[HSE06 hybrid DFT] LiBSe2 [I-42d, tetragonal], uniaxially strained by -1.5% along [001]: onset of strong absorption (10 per μm) = 4.761 eV, reflectance at 589 nm = 17.80 %, refractive index at 589 nm = 2.459, extinction coefficient at 589 nm = 0.000, refractive index at 193 nm = 3.142, extinction coefficient at 193 nm = 1.812
[DFT (PBEsol)] Ge4SO7 [R3]: onset of strong absorption (10 per μm) = 2.091 eV, reflectance at 589 nm = 24.81 %, refractive index at 589 nm = 2.895, extinction coefficient at 589 nm = 0.478, refractive index at 193 nm = 2.412, extinction coefficient at 193 nm = 1.194
[DFT (PBEsol)] Ga4AlP5 [I-4m2, tetragonal], under an applied pressure of 3 GPa: onset of strong absorption (10 per μm) = 2.832 eV, reflectance at 589 nm = 32.88 %, refractive index at 589 nm = 3.688, extinction coefficient at 589 nm = 0.029, extinction coefficient at 193 nm = 2.901
[MGGAC] AuNCO [Pm, monoclinic]: onset of strong absorption (10 per μm) = 2.284 eV, reflectance at 589 nm = 22.87 %, refractive index at 589 nm = 2.782, extinction coefficient at 589 nm = 0.354, refractive index at 193 nm = 1.784, extinction coefficient at 193 nm = 1.629
[HSE06 hybrid DFT] Sn4PbMgSe6 [C2/m, monoclinic]: onset of strong absorption (10 per μm) = 1.474 eV, reflectance at 589 nm = 52.18 %, refractive index at 589 nm = 5.158, extinction coefficient at 589 nm = 2.285, refractive index at 193 nm = 1.058, extinction coefficient at 193 nm = 1.586
[rev-vdW-DF2] HfSn2PtS8 [P3m1], +2.4% biaxial strain in the (0001) plane: onset of strong absorption (10 per μm) = 1.642 eV, reflectance at 589 nm = 37.24 %, refractive index at 589 nm = 3.803, extinction coefficient at 589 nm = 1.082, refractive index at 193 nm = 2.351, extinction coefficient at 193 nm = 2.150
[N12] Mg2PN3 [Cmc21, orthorhombic], uniaxially strained by -0.75% along [001]: onset of strong absorption (10 per μm) = 5.229 eV, reflectance at 589 nm = 12.68 %, refractive index at 589 nm = 2.106, extinction coefficient at 589 nm = 0.000, refractive index at 193 nm = 2.748, extinction coefficient at 193 nm = 0.858
[DFT (PBEsol)] H6FeO3F3 [R3m, rhombohedral] (remark: not the ground state): onset of strong absorption (10 per μm) = 2.421 eV, reflectance at 589 nm = 9.214 %, refractive index at 589 nm = 1.872, extinction coefficient at 589 nm = 0.007, refractive index at 193 nm = 1.527, extinction coefficient at 193 nm = 0.672
[DD-RSH-CAM] MgC2 [P42/mnm], +1.6% biaxial strain in the (001) plane: onset of strong absorption (10 per μm) = 6.501 eV, reflectance at 589 nm = 10.44 %, refractive index at 589 nm = 1.955, extinction coefficient at 589 nm = 0.000, refractive index at 193 nm = 2.765, extinction coefficient at 193 nm = 0.141
[HSE06 hybrid DFT] PbHg2Zn3Se6 [Pmm2, orthorhombic], lattice fixed to that of CdHg2Zn3Se6: onset of strong absorption (10 per μm) = 2.473 eV, reflectance at 589 nm = 25.25 %, refractive index at 589 nm = 3.001, extinction coefficient at 589 nm = 0.225, refractive index at 193 nm = 2.322, extinction coefficient at 193 nm = 1.666
[LAK] BaSc2Te4O12 [P-1, triclinic]: onset of strong absorption (10 per μm) = 4.320 eV, reflectance at 589 nm = 11.14 %, refractive index at 589 nm = 2.002, extinction coefficient at 589 nm = 0.000, refractive index at 193 nm = 2.326, extinction coefficient at 193 nm = 1.107
[r2SCAN meta-GGA] Ca3MgZn2N2As2 [Pm, monoclinic], lattice fixed to that of Ca3CdZn2N2As2: onset of strong absorption (10 per μm) = 2.407 eV, reflectance at 589 nm = 31.26 %, refractive index at 589 nm = 3.529, extinction coefficient at 589 nm = 0.157, refractive index at 193 nm = 1.587, extinction coefficient at 193 nm = 1.770
[GW (G0W0 from r²SCAN)] InBiSi2O7 [C2, monoclinic]: onset of strong absorption (10 per μm) = 6.015 eV, reflectance at 589 nm = 8.687 %, refractive index at 589 nm = 1.836, extinction coefficient at 589 nm = 0.000, refractive index at 193 nm = 2.317, extinction coefficient at 193 nm = 0.497
[HSE06 hybrid DFT] 6H-SiC [P63mc, hexagonal], shear strain of +0.75% between the [1-100] and [11-20] directions: onset of strong absorption (10 per μm) = 5.688 eV, reflectance at 589 nm = 18.48 %, refractive index at 589 nm = 2.508, extinction coefficient at 589 nm = 0.000, refractive index at 193 nm = 3.633, extinction coefficient at 193 nm = 0.491 [experimental value: unstrained SiC (6H, P63mc): refractive index = 2.7]
[evGW@r²SCAN] Sr3WO6 [C2/m, monoclinic]: onset of strong absorption (10 per μm) = 6.060 eV, reflectance at 589 nm = 10.08 %, refractive index at 589 nm = 1.931, extinction coefficient at 589 nm = 0.000, refractive index at 193 nm = 2.827, extinction coefficient at 193 nm = 0.596
[HSE06 hybrid DFT] CuAu-I ordered InGaAs2 [P-4m2, tetragonal]: onset of strong absorption (10 per μm) = 2.135 eV, reflectance at 589 nm = 35.56 %, refractive index at 589 nm = 3.901, extinction coefficient at 589 nm = 0.439, refractive index at 193 nm = 1.695, extinction coefficient at 193 nm = 2.799
[HLE17] Mg2BiSbO6 [R-3, rhombohedral]: onset of strong absorption (10 per μm) = 3.425 eV, reflectance at 589 nm = 12.94 %, refractive index at 589 nm = 2.123, extinction coefficient at 589 nm = 0.000, refractive index at 193 nm = 1.877, extinction coefficient at 193 nm = 1.030
[evGW0@r²SCAN] Sc3GaO6 [R3, rhombohedral]: onset of strong absorption (10 per μm) = 7.364 eV, reflectance at 589 nm = 10.04 %, refractive index at 589 nm = 1.927, extinction coefficient at 589 nm = 0.000, refractive index at 193 nm = 2.310, extinction coefficient at 193 nm = 0.000
[HSE06 hybrid DFT] Pb2GeO4 [I4/mmm, tetragonal]: onset of strong absorption (10 per μm) = 3.647 eV, reflectance at 589 nm = 17.26 %, refractive index at 589 nm = 2.421, extinction coefficient at 589 nm = 0.000, refractive index at 193 nm = 2.580, extinction coefficient at 193 nm = 1.095
[DFT (PBEsol)] Bi6O8Se [R-3, rhombohedral]: onset of strong absorption (10 per μm) = 2.437 eV, reflectance at 589 nm = 30.98 %, refractive index at 589 nm = 3.510, extinction coefficient at 589 nm = 0.062, refractive index at 193 nm = 1.756, extinction coefficient at 193 nm = 1.927
[r2SCAN meta-GGA] SnSi5N8 [Pm, monoclinic], shear strain of +6.75% between the [010] and [001] directions: onset of strong absorption (10 per μm) = 4.850 eV, reflectance at 589 nm = 12.74 %, refractive index at 589 nm = 2.110, extinction coefficient at 589 nm = 0.000, refractive index at 193 nm = 2.520, extinction coefficient at 193 nm = 0.443
[evGW0@PBEsol] GaBr2 [C2/m]: onset of strong absorption (10 per μm) = 4.825 eV, reflectance at 589 nm = 10.41 %, refractive index at 589 nm = 1.952, extinction coefficient at 589 nm = 0.000, refractive index at 193 nm = 2.205, extinction coefficient at 193 nm = 0.518
[HSE06 hybrid DFT] KSrSb [P4/nmm, tetragonal]: onset of strong absorption (10 per μm) = 2.396 eV, reflectance at 589 nm = 25.47 %, refractive index at 589 nm = 3.029, extinction coefficient at 589 nm = 0.155, refractive index at 193 nm = 0.745, extinction coefficient at 193 nm = 1.352
[r²SCAN+rVV10] NiN4H6O4 [C2/m, monoclinic]: onset of strong absorption (10 per μm) = 2.942 eV, reflectance at 589 nm = 12.49 %, refractive index at 589 nm = 2.093, extinction coefficient at 589 nm = 0.022, refractive index at 193 nm = 0.754, extinction coefficient at 193 nm = 0.985